r2SCAN+rVV10 run on hydroxylated α-Al2O3(0001), with 15.3 bridging OH per nm², reaction O-H* + Ti(OMe)4 → O-Ti(OMe)3* + MeOH (first ligand exchange), 1.37 nm² cell finished: newly formed Ti–O bond distance in the final state = 1.91 Å